Compound  Symmetry  System  Functional  Remark  Surface energy σ [J/m2]
(1 0 0)-oriented ZrAg2 surface  I4/mmm, tetragonal  film thickness 7.0 Å  DFT (LDA)  doubtful: it includes the strain energy of another functional's geometry  2.10